Crystal & Symmetry & Functional & Remark & Result \\
\hline
GaAlN2 & Pmc21 & r²SCAN & - & max. EO coefficient r$_{ij}$ 1.27 pm/V; largest EO figure of merit n³r 13.5 pm/V; largest electro-optic n³r normalised to the permittivity along the field 1.39 pm/V \\
BaLaMnNbO$_6$ & P1, No. 1 & r²SCAN+U and HSE06 & signs depend on the cell's orientation & piezoelectric stress constant (e$_{21}$) -0.02 C/m²; piezoelectric stress constant (e$_{22}$) 1.10 C/m²; piezoelectric stress constant (e$_{23}$) 0.36 C/m²; piezoelectric stress constant (e$_{24}$) -0.13 C/m²; piezoelectric stress constant (e$_{25}$) 0.03 C/m²; piezoelectric stress constant (e$_{26}$) 0.07 C/m² \\
Mg$_4$Te$_3$S & Pmm2, No. 25 & HSE06 & - & ion-clamped dielectric constant 4.74; refractive index n 2.18; birefringence 0.004; sub-bandgap reflectance 0.137; optical polarizability 32.1 Å³ per formula unit \\
KLuO$_2$ & R$\bar{3}$m, No. 166 & r²SCAN & - & average on-site force constant of K 57 N/m; average on-site force constant of Lu 240 N/m; average on-site force constant of O 142 N/m \\